Simulation summary

indium chromium chloride InCrCl4 in C2/c
functional: r2SCAN+U+rVV10 shifted to the HSE06 gap
long-wavelength limit of the optical refractive index n∞: 2.06
electronic dielectric constant: 4.25
optical constant n at 589 nm: 2.20
long-wavelength birefringence: 0.015
birefringence at 589 nm: 0.058
photon energy at which the direct absorption coefficient reaches 1 μm⁻¹: 2.34 eV

cesium cerium zinc bromide CsCeZn2Br8 in R-3
functional: r2SCAN+U shifted to the HSE06 gap
long-wavelength limit of the optical refractive index n∞: 1.74
electronic dielectric constant: 3.03
optical constant n at 589 nm: 1.77
long-wavelength birefringence: 0.013
birefringence at 589 nm: 0.015
Abbe number: 40

C13H10Br2FNO in P-1
functional: r2SCAN+rVV10 shifted to the HSE06 gap
long-wavelength limit of the optical refractive index n∞: 1.83
electronic dielectric constant: 3.34
optical constant n at 589 nm: 1.91
long-wavelength birefringence: 0.217
birefringence at 589 nm: 0.255
Abbe number: 12

FePO4 in P21/c
functional: r2SCAN+U shifted to the HSE06 gap
long-wavelength limit of the optical refractive index n∞: 1.57
electronic dielectric constant: 2.45
optical constant n at 589 nm: 1.60
long-wavelength birefringence: 0.009
birefringence at 589 nm: 0.011
Abbe number: 22
observed: FePO4 (phase not stated): refractive index = 1.77 (at 589 nm, greatest principal value)